Computed values

Task: estimate the LAK on r2SCAN geometries result for an In atom (neighbours O at 2.13, 2.17, 2.18 and 2.18 Å; nearest metal Zn at 3.11 Å; 2.03 Å from the defect) with the most spin in its sphere at an O vacancy holding one H (charge 0; as H on metal; the missing O was bonded to 2 In and 1 Zn; nearest metals In at 2.0 Å, In at 2.0 Å, Zn at 3.0 Å, Zn at 3.3 Å and In at 3.7 Å) in amorphous In-Zn oxide (In:Zn = 2:1) (remark: a learned potential made the glass; it may ionize in a larger cell; this form is never the stable one in HSE06).
Answer: s-projected atomic spin population (PAW sphere) 0.155 electrons, p-orbital spin population in the atom's PAW sphere 0.096 electrons and on-site d spin population (PAW sphere) -0.001 electrons

Task: estimate the PBEsol result for Y2ReC2 (space group Pnma, no. 62) (r2SCAN cell and atomic positions, with c > a > b).
Answer: areal ballistic conductance for transport normal to the (001) plane 0.234 ×10¹⁵ S/m², areal ballistic conductance for transport normal to the (100) plane 0.331 ×10¹⁵ S/m², areal ballistic conductance for transport normal to the (010) plane 0.230 ×10¹⁵ S/m², areal ballistic conductance for transport normal to the (110) plane 0.292 ×10¹⁵ S/m², areal ballistic conductance for transport normal to the (101) plane 0.300 ×10¹⁵ S/m² and areal ballistic conductance for transport normal to the (011) plane 0.254 ×10¹⁵ S/m²

Task: estimate the LAK on r2SCAN geometries result for a Ga atom (bonded to 4 O; 3.47 Å from the defect) at an O vacancy holding two H (charge +2; as one H on metal and a hydroxyl; the missing O was bonded to 2 In and 2 Zn; nearest metals Zn at 1.7 Å, Zn at 1.9 Å, In at 2.9 Å, In at 3.4 Å and Ga at 3.5 Å) in amorphous InGaZnO4 generated with a cooling rate of 270 K/ps (remark: such values missed their lab check; a learned potential made the glass; includes a lasting rearrangement of the glass).
Answer: C_Q (e²qQ/h) of ⁷¹Ga -7.5 MHz

Q: What does r2SCAN give for an In atom (bonded to 5 O and 1 H; to 6 O without the defect; 1.93 Å from the defect) at an O vacancy holding one H (charge +1; as H on metal; the missing O was bonded to 2 In and 2 Zn; nearest metals In at 2.1 Å, Zn at 2.2 Å, In at 2.5 Å, Zn at 2.7 Å and Zn at 2.7 Å) in a-In-Zn-O (cation ratio In:Zn = 1:3) (remark: such values missed their lab check, which had only other elements; a learned potential made the glass)?
A: The ¹¹⁵In NMR quadrupolar coupling parameter C_Q is 138 MHz and the EFG asymmetry parameter η is 0.26.

Task: estimate the r2SCAN result for 1/2[1-10](111) slip in AlAs (space group F-43m, no. 216) (shuffle-type slip plane) (remark: not checked against measurements).
Answer: unstable SFE with out-of-plane relaxation only 1260 mJ/m², fraction of the full slip at which the generalized stacking fault energy peaks, relaxed only along the normal 0.5 and τ_max (relaxed only along the normal) 10.50 GPa

Task: estimate the transition-state theory on HSE06-D3(BJ)//r2SCAN+rVV10 result for the reaction H2 → H* + H* (opening one of the surface's Si-Si bonds) on Si(100)-(2×1), with one H on each dimer atom (1.18 nm² cell, gas at 10 Pa) (remark: r2SCAN+rVV10 missed its lab check on barriers).
Answer: log10 of the site-normalized net reaction rate in s⁻¹ at 150 °C, with competing channels neglected -25.8, log10 of the site-normalized net reaction rate in s⁻¹ at 250 °C, with competing channels neglected -20.3, log10 of the site-normalized net reaction rate in s⁻¹ at 350 °C, with competing channels neglected -16.5 and log10 of the site-normalized net reaction rate in s⁻¹ at 450 °C, with competing channels neglected -13.8

Task: estimate the ωB97X-D3(BJ) result for gaseous ZnCl2(OMe2) (name: dichloro(dimethyl ether)zinc).
Answer: Zn Hirshfeld charge 0.50 e, Hirshfeld charge on each Cl atom -0.33 e and Hirshfeld charge on the dimethyl ether ligand 0.16 e

Task: estimate the r2SCAN+rVV10 result for polar orthorhombic (Pca21) HfO2 with Al on 3.12% of the cation sites, Gd on 3.12% of the cation sites and compensating vacancies on 1.56% of the O sites (stress-free, one quasi-random Hf30AlGdO63 cell, single domain, axis 1 the long one and 3 along the polarization as counted from fluorite) (remark: not checked against measurements).
Answer: elastic stiffness coefficient c44 (Voigt notation) 88 GPa, elastic stiffness coefficient c55 (Voigt notation) 83 GPa and elastic stiffness coefficient c66 (Voigt notation) 124 GPa

Q: What does B2GP-PLYP-D3(BJ)//ωB97X-D3(BJ) give for the gas-phase dissociation MoO(OMe) → MoO + OCH3 (remark: not checked against measurements)?
A: The D_0 is 4.65 eV.

Q: What does HISS + transition-state theory with a kT/h prefactor give for Si dangling bond with two N and one O back bonds near the Si(001)/Si4O5N2 interface (1.9 Å into the amorphous Si4O5N2 from interface 1, total charge 0, reaction: Si-H + NH3 → Si-NH2 + H2) (remark: one path at one site in one model; a route with other bond changes is lower; an end point may not be fully relaxed; more than one step, with one saddle converged; not checked against measurements)?
A: The log10 of the ZPE-corrected reverse rate constant in s⁻¹ at 125 °C is -21.6 and the log10 of the ZPE-corrected reverse rate constant in s⁻¹ at 400 °C is -7.3.

Q: What does harmonic transition-state theory on optB88-vdW//rev-vdW-DF2 give for the reaction Ru(C2H5)(CO)2* → Ru(C2H5)(CO)* + CO* on Ru(10-15) (remark: the same calculation in rev-vdW-DF2 missed its lab check on barriers)?
A: The decadic logarithm of the forward rate coefficient in s⁻¹ at 200 °C is 12.6, the decadic logarithm of the forward rate coefficient in s⁻¹ at 300 °C is 12.7, the decadic logarithm of the forward rate coefficient in s⁻¹ at 400 °C is 12.7 and the log10 of the reverse rate coefficient in s⁻¹ per surface site at 300 °C, for unit coverages of the reacting species is 12.0.

Q: What does ωB97X-D3(BJ) give for the gas-phase reaction MoH2Cp2 + SiH3NHSiH3 → MoH(N(SiH3)2)Cp2 + H2 (second reactant: a molecular model of an imide bridge; surface modeled: silicon nitride)?
A: The Mo–N internuclear separation for the new bond in the first-listed product is 2.13 Å, the Mayer's bond order for the new molybdenum-nitrogen bond in the first-listed product is 0.67, the Hirshfeld charge of Mo in the first product is 0.50 e, the length of the hydrogen–hydrogen bond formed in the second reaction product is 0.76 Å and the Mayer bond order of the new H-H bond in the second product is 1.00.

Q: What does r2SCAN ΔSCF give for a Hf atom (bonded to 7 O at 2.05 to 2.40 Å; 2.5 Å from the defect's centre; 3.5 Å into the amorphous HfO2 from the electrode's outer plane) at an O vacancy (2.1 Å into the amorphous HfO2 from the electrode's outer plane) in a stack of TiN(001)/a-HfO2/TiN(001) stack with 5.2 extra O atoms per nm² (remark: atoms' shifts narrowly missed their lab check; one small model of the interface; the stack has a lower, rebuilt form; a final state screened by an electron from the metal, up to 1 eV under the poorly screened one; the oxide's binding energies are probably too high)?
A: The Hf 4f binding energy relative to gas-phase HfF4 (solid referenced to the Fermi level, gas to the vacuum level) is -8.28 eV.

Task: estimate the PBEsol on HSE06 geometries result for Al on the Zr site (AlZr) in ordered Hf0.5Zr0.5O2 (space group Pc, no. 7) (polar orthorhombic phase, Hf and Zr in alternate (001) planes, charge 0, spin 1/2, about C1 symmetry, nucleus: O with 2 Zr at 2.00 to 2.26 Å and 1 Hf at 2.13 Å, 2.68 Å from the atom with the most spin) (remark: a lower, rearranged state exists).
Answer: a_iso(¹⁷O) -6.70 MHz, ¹⁷O dipolar hyperfine coupling T (A∥ = a_iso + 2T) -13.5 MHz, nuclear quadrupole coupling constant of ¹⁷O 1.60 MHz and net unpaired spin inside the atomic Voronoi polyhedron 0.085 electrons

Task: estimate the RPBE-D3//r2SCAN+rVV10 result for SiHCl3 adsorbed on bare Si0.5Ge0.5(100), with buckled dimers (p(2×2)) (coverage 0.82 per nm², reacted: split into SiHCl2 (on Ge) and Cl (on Si), 1 Si-Cl bond opened) (remark: the same calculation in r2SCAN+rVV10 missed its lab check; one random arrangement of the alloy; other products may be lower).
Answer: energy of reactive adsorption from the gas phase, negative for exothermic adsorption -1.80 eV

Task: estimate the optB88-vdW//rev-vdW-DF2 result for BH adsorbed on Cu(111) (remark: the same calculation in rev-vdW-DF2 missed its lab check).
Answer: E_f (vs. BH3(g), H2(g)) -0.20 eV

Q: What does r2SCAN + Boltzmann transport with a constant relaxation time give for Ti2Ni2In (space group P42/mnm) (r2SCAN structure) (remark: this method missed its lab check on Hall coefficients for a constant mean free path; so anisotropic that a polycrystal's value can lie far from the mean)?
A: The weak-field ordinary Hall coefficient at 295 K with the magnetic field along the a axis is 3.80 ×10⁻¹⁰ m³/C, the ordinary Hall coefficient R_0 in the low-field limit (T = 295 K, H ∥ c, negative for electrons) is 7.36 ×10⁻¹⁰ m³/C and the ordinary Hall coefficient R_0 in the weak-field limit at 295 K, averaged over directions (negative for electron-like carriers) is 4.99 ×10⁻¹⁰ m³/C.

Q: What does ωB97X-D3(BJ) give for the vapor-phase conversion of MoO2Cl2 and AlH3 into MoH(O)2Cl and AlH2Cl by exchange of ligands?
A: The reacting Mo-Cl bond length in reactant 1 is 2.24 Å, the Mo–Cl Mayer bond order in the first reactant (reacting bond) is 1.00, the Hirshfeld charge q_Mo in reactant 1 is 0.89 e, the d(Al–H) of the reacting bond in the second reactant is 1.59 Å, the Mayer bond order in reactant 2 of the Al–H bond involved in the reaction is 0.95 and the charge on the aluminum centre in the second reactant by Hirshfeld partitioning is 0.49 e.

Task: estimate the r2SCAN result for polar orthorhombic (Pca21) Hf0.5Zr0.5O2 with Ce on 3.12% of the cation sites (0 GPa, one Zr16Hf15CeO64 quasirandom supercell, spatially uniform +P to −P switching, cross-plane oxygen motion through Pbcm) (remark: not checked against measurements).
Answer: polarization switching barrier 159.5 meV per formula unit, ΔE between final and initial polarization states, E_final − E_initial, with dopants kept on their original sites 0.0 meV per formula unit and spontaneous polarisation along c, taken as half the switched charge 69.2 μC cm⁻²

Task: estimate the ωB97M-V without VV10//ωB97X-D3(BJ) result for gaseous B(CF3)3 (name: tris(trifluoromethyl)borane) (remark: not checked against measurements).
Answer: isotropic static electronic polarizability 8.76 Å^3

Task: estimate the RPBE//r2SCAN+rVV10 result for the reaction NH3(g) + CH3* → NH2* + CH4(g) (exchange with a surface group; the molecule's H atom bonds to the surface group's C atom, and the rest of the molecule stays on the surface) at a surface Ga atom on (0001) surface of Al0.25Ga0.75N, hydrogen-terminated away from the reaction site (H adatoms at 0.75 per surface atom, one of them on an adjacent Ga, 1.04 nm² cell) (remark: not checked against measurements; one random arrangement of the alloy).
Answer: barrier height referenced to the adsorbed state 1.55 eV, E_TS relative to separated reactants 0.30 eV and reverse activation energy from the adsorbed products 0.32 eV

Q: What does PBE0-D3(BJ)//ωB97X-D3(BJ) give for the gas-phase DEA reaction TaCl4(NC4H8) + e⁻ → TaCl3(NC4H8) + Cl⁻ (ligand: pyrrolidino) (remark: not checked against measurements)?
A: The thermochemical threshold at 0 K is 0.37 eV.

Q: What does ωB97M-V/SMD//B3LYP-D4 with 12 explicit outer waters give for the aqueous-phase complexation reaction Sn(OH)4(H2O)2 + HSO4⁻ + H⁺ ⇌ Sn(SO4)(OH)2(H2O)3 + H2O (ligand, in any protonation state: sulfate) (remark: not checked against measurements, and ωB97M-V/SMD's mean absolute error on binding constants is 1.8 log units)?
A: The logarithm of the equilibrium constant (log_10 K) at 25 °C is 4.8 and the standard reaction Gibbs energy at 25 °C is -27.4 kJ/mol.

Q: What does r2SCAN + T-matrix and Boltzmann transport give for Ca on the Ga site (CaGa) in wurtzite GaN (charge state -1, free-carrier scattering neglected, directionally averaged) (remark: this method missed its lab check on dopants that give free carriers; the defect's scattering is probably a little low)?
A: The κ_L at 300 K with 1 × 10¹⁷ defects/cm³ is 240 W/m-K, the κ_L at 300 K with 1 × 10¹⁸ defects/cm³ is 238 W/m-K, the κ_L at 300 K with 1 × 10¹⁹ defects/cm³ is 217 W/m-K, the 300 K lattice thermal conductivity at a defect density of 1E20 cm-3 is 133 W/m-K and the 300 K lattice thermal conductivity at a defect density of 1E21 cm-3 is 45.7 W/m-K.